{"formula": "CoPTe", "sg": "Pmn21", "case": "V_P⁰ center, 24-atom supercell", "xc": "PBEsol", "density of states within about 0.4 eV of the Fermi energy [states/eV per atom]": 0.376}
{"formula": "4Hb-TaSe2", "sg": "P63/mmc", "case": "Fe_Ta center (site 2 of 2), 1 of 12 replaced", "xc": "r2SCAN", "density of states within about 0.4 eV of the Fermi energy [states/eV per atom]": 0.416}
{"formula": "PuH3", "sg": "P-3m1", "case": "Hf_Pu center, 1 of 12 replaced", "xc": "PBEsol", "density of states within about 0.4 eV of the Fermi energy [states/eV per atom]": 1.045, "spin polarization near the Fermi level [%]": 8.14, "total spin moment m_s of the cell [μ_B]": 4.531, "maximum spin magnetic moment on a single atom [μ_B]": 4.059}
{"formula": "Mg2Zn3Al", "sg": "R-3m", "xc": "optPBE-vdW", "density of states within about 0.4 eV of the Fermi energy [states/eV per atom]": 0.344}
{"formula": "TiS", "sg": "P-6m2", "case": "Sc substituting for Ti, 1 in 18", "xc": "SG4", "density of states within about 0.4 eV of the Fermi energy [states/eV per atom]": 0.451}
{"formula": "Zr2WMoS8", "sg": "Pmm2", "case": "neutral S vacancy (next to 1 W and 2 Zr), 24-atom cell", "xc": "rVV10", "density of states within about 0.4 eV of the Fermi energy [states/eV per atom]": 0.512}
{"formula": "delta3-MoN", "xc": "r2SCAN", "density of states within about 0.4 eV of the Fermi energy [states/eV per atom]": 0.362}
{"formula": "Mn2IrCo2PtGa2", "sg": "P-4m2", "case": "Ir_Co⁰ center (site 2 of 2), 32-atom supercell", "xc": "BEEF-vdW", "density of states within about 0.4 eV of the Fermi energy [states/eV per atom]": 0.394, "spin polarization near the Fermi level [%]": 61.79, "total spin moment m_s of the cell [μ_B]": 36.39, "maximum spin magnetic moment on a single atom [μ_B]": 3.304}
{"formula": "Li10ZnAgCu2", "sg": "C2", "xc": "r2SCAN", "density of states within about 0.4 eV of the Fermi energy [states/eV per atom]": 0.336, "formation energy referenced to the Imm2 phases of Li5AgCu and Li5ZnCu [meV/atom]": -4.715}
{"formula": "Y3CTe", "sg": "Cmcm", "case": "Gd substituting for Y (14-fold site), 1 in 18", "xc": "PBEsol", "remark": "doubtful: the cells may be in different spin or electronic states, so their differences needn't come from the stated change", "density of states within about 0.4 eV of the Fermi energy [states/eV per atom]": 0.754}
{"formula": "Sr2Sc2Bi2S", "sg": "I4/mmm", "case": "neutral S vacancy, 35-atom cell", "xc": "HISS", "density of states within about 0.4 eV of the Fermi energy [states/eV per atom]": 0.718}
{"formula": "ScFeCo2Sb2", "sg": "Pmn21", "xc": "PBEsol", "density of states within about 0.4 eV of the Fermi energy [states/eV per atom]": 0.506, "spin polarization near the Fermi level [%]": 40.04, "maximum spin magnetic moment on a single atom [μ_B]": 2.696}